PBEsol run on SnIrHfLi (F-43m, cubic) finished: hole mass (harmonic mean over directions) = 0.636 m_e, shear modulus (Hill average) = 81.20 GPa, Young's modulus (Hill average) = 207.7 GPa, elastic constant C11 = 225.3 GPa, elastic constant C12 = 122.0 GPa
PBEsol run on MgCa2PAs (Cmc2_1, orthorhombic) finished: formation energy = -1.08 eV/atom
HSE06 run on sanmartinite (zinc tungsten oxide), under uniaxial strain of -1% in the [010] direction finished: calculated band gap = 4.54 eV
PBEsol run on Zn3CdO2SeS (P1) finished: volume = 16.7 Å³/atom
HSEsol run on HfAuAl (P63/mmc) finished: calculated band gap = 0.00 eV
rev-vdW-DF2 run on TaV2N (C2/m) (remark: without LO-TO splitting) finished: highest zone-center phonon frequency = 707 cm-1
SevenNet-l3i5 (machine-learned potential) run on beta-ZrBaP2O8 finished: formation energy = -2.83 eV/atom
rVV10 run on GaIr3 (Cmmm, orthorhombic) finished: formation energy = -0.12 eV/atom
r2SCAN run on TiO3 (R-3c), on the lattice of IrO3 (remark: doubtful) finished: density of states within about 0.4 eV of the Fermi level = 0.462 states/eV per atom, largest spin moment on one atom = 0.695 μB
PBEsol run on Th2N2Se (P-3m1, trigonal), under uniaxial strain of -2% in the [1-100] direction finished: calculated band gap = 1.20 eV
HSE06 run on CdAl2SeTe3 (P1), -1.5% uniaxial strain along [010] finished: calculated band gap = 2.52 eV
r2SCAN+D4 run on ZnBa2F6 (P-3m1, trigonal) finished: calculated smallest direct gap = 6.788 eV